First-principles data

| formula | method | remark | result | experimental value |
|---|---|---|---|---|
| two-layer SiP<sub>2</sub>S<sub>6</sub> slab | r2SCAN+rVV10 | this method failed a lab check: work of separation | work of separation 0.266 J/m² | - |
| P63cm YInO3(10-10) on Fm-3m SrSe(100) | r2SCAN+rVV10 | - | work of separation 1.57 J/m²; shortest distance across 2.45 Å; interface dipole -0.12 eV | - |
| P4/nmm NaMgAs(001) on Pnma SrZnO<sub>2</sub>(100) | r2SCAN+rVV10 with HSE06 band edges | - | valence offset (film less substrate) 1.76 eV; conduction offset (film less substrate) -0.34 eV | - |
| Pr<sub>2</sub>Zr<sub>2</sub>O<sub>7</sub> on top of GaN | r2SCAN with hybrid band edges | a learned potential made the glass; this method failed a lab check: barrier for electrons; 4f levels left out | electron barrier 1.675 eV | - |
| Nb(110)–Mn5Si3-type Ti<sub>5</sub>Si<sub>3</sub>(10−10) interface | r2SCAN+rVV10 | - | work of separation 4.14 J/m²; work of adhesion (at most twice the metal's surface energy) 4.14 J/m²; contact angle 48 degrees; spacing 1.97 Å | - |
| Fm-3m YH2(111) on I41/amd MoB(001) | r2SCAN+rVV10 | - | work of separation 2.93 J/m²; shortest distance across 1.82 Å; contact potential -1.75 eV | - |
| F-43m InP(110) on F-43m InAs(110) | r2SCAN+rVV10 | - | valence offset (film less substrate) -0.37 eV | - |
| WSSe monolayer (S side down)/Ti(10-11) interface | r2SCAN+rVV10 with HSE06 band edges | this method failed a lab check: a barrier's change between two contacts, against spectra | electron barrier 0.987 eV; hole barrier 0.943 eV | - |
| K0.5Na0.5SbO3/La0.5Bi0.5Al0.75In0.25O3 on SrTiO3(001) | a dielectric-dependent hybrid + spin-orbit coupling | - | hole barrier from the first layer into the second -1.294 eV; computed first layer's gap 2.540 eV; computed second layer's gap 4.112 eV | - |
| Co(0001)–Ca-terminated orthorhombic perovskite-type CaTiO<sub>3</sub>(010) interface | r2SCAN+rVV10 | - | spacing 2.27 Å | - |
| Sc<sub>0.7</sub>Ti<sub>0.3</sub>O<sub>1.65</sub> on top of 4H-SiC | r2SCAN | a learned potential made the glass | insulator density 3.529 g/cm³; insulator's optical permittivity 4.271 | - |
| Cmcm InI(010) on I4/mmm Ca<sub>4</sub>Sb<sub>2</sub>O(001) | r2SCAN+rVV10 with HSE06 band edges | - | valence offset (film less substrate) -0.47 eV; conduction offset (film less substrate) -0.42 eV | - |
| Ga<sub>2</sub>O<sub>3</sub> on top of GaN(0001) | r2SCAN with dielectric-dependent hybrid r2SCAN band edges | a learned potential made the glass; this method failed its lab check | hole barrier 1.18 eV; photoemission threshold 3.75 eV | the interface of GaN with Ga2O3: valence band offset = 1 eV (GaN's edge is the higher, electron-beam evaporated Ga2O3, XPS) |
| F-43m ZnTe(110) on F-43m CdSe(110), fit 2 | r2SCAN+rVV10 | this method missed its lab check | valence offset (film less substrate) 0.77 eV; conduction offset (film less substrate) 1.43 eV | the interface of ZnTe with CdSe: valence band offset = 0.7 eV (ZnTe's edge is the higher, derived from conduction offset and gaps); the interface of ZnTe with CdSe (zincblende): conduction band offset = 1.22 eV (in size, film, type II alignment, x-ray photoelectron spectroscopy) |
| Rh(111)–Al<sub>2</sub>O<sub>3</sub>(11−20) (corundum type) interface | r2SCAN+rVV10 with HSE06 band edges | - | electron barrier 4.01 eV | - |
| I-42d CuInSe<sub>2</sub>(110) on P-4m2 InGaAs<sub>2</sub>(112) [zincblende (110)], fit 2 | r2SCAN+rVV10 with dielectric-dependent hybrid r2SCAN band edges | not checked against measurements | valence offset (film less substrate) -0.25 eV; conduction offset (film less substrate) -0.07 eV | - |